triclinic ZnCd4S4Se (space group P1)
functional: DFT-PBEsol
energy of mixing from Cd5S4Se and Zn5S4Se in the I-4 structure: 3.650 meV/atom
hole mass (harmonic mean over directions): 0.281 m_e